With revPBE, we obtain for Nb₂CAs MAX phase a single-crystal elastic constant C33 of 330 GPa, a single-crystal elastic constant C44 of 158 GPa and a single-crystal elastic constant C66 of 107 GPa.
Calculations on CuAl₂O₄ spinel with HSEsol yield a calculated electronic band gap of 2.69 eV.
With hybrid DFT (HSE06), we obtain for orthorhombic perovskite SrHfO₃ (Pnma) a lattice constant a of 5.788 Å, a lattice parameter b of 8.150 Å and a c lattice constant of 5.753 Å. Experimentally, it has a = 4.069 Å (perovskite, pseudocubic cell, on the paper's own axes).
Calculations on hauerite (MnS₂) (Pa3̄) with HSEsol yield a spin magnetic moment of Mn of 4.37 Bohr magnetons. Experimentally, MnS2 (Pa-3) has an ordered moment of 5 μB (for Mn, 4.2 K).